First-principles data

LAK on r2SCAN geometries gives an H atom (neighbours Ga at 1.71 Å (which has 5 O), Ga at 1.82 Å (4 O); nearest O at 2.40 and 2.58 Å) at an O vacancy holding two H (charge 0; as two H on metals; the missing O was bonded to 3 Ga; nearest metals Ga at 1.7 Å, Ga at 1.9 Å, Ga at 2.1 Å, Zn at 2.9 Å and Ga at 3.0 Å) in amorphous Ga-Zn oxide (Ga:Zn = 5:1) (remark: such values missed their lab check, which had only other elements; a learned potential made the glass; the sign means little, as η is near 1) a ²H quadrupole coupling constant C_Q of -0.038 MHz and an electric-field-gradient (EFG) asymmetry η of 0.98.

HSE06 on r2SCAN geometries predicts that an O atom (bonded to 1 In, 1 Ga and 2 Zn; 2.80 Å from the defect) at an O vacancy holding one H (charge +1; as H on metal; the missing O was bonded to 2 In and 2 Zn; nearest metals Zn at 2.0 Å, In at 2.3 Å, In at 2.3 Å, Zn at 3.0 Å and Zn at 3.1 Å) in amorphous InGaZnO_x (In/Ga/Zn molar ratio 2/1/3) (remark: such values missed their lab check; a learned potential made the glass) has a ¹⁷O C_Q of 2.75 MHz.

ωB97M-V//ωB97X-D3(BJ) gives the gas-phase dissociative ionization e⁻ + MnCp(CO)(NH3) → Mn(CO)(NH3)⁺ + Cp + 2 e⁻ (remark: not checked against measurements; a ground state's spin is unsure) a thermodynamic threshold energy at 0 K of 8.65 eV.

r²SCAN gives a Zn atom (bonded to 4 O at 1.96 to 2.06 Å) in amorphous oxide of Ga and Zn in the atomic ratio 1:5 (defect-free, quenched sample 3) (remark: such values missed their lab check; a learned potential made the glass) a nuclear quadrupole coupling constant C_Q of ⁶⁷Zn of -19.3 MHz and an electric-field-gradient (EFG) asymmetry η of 0.77.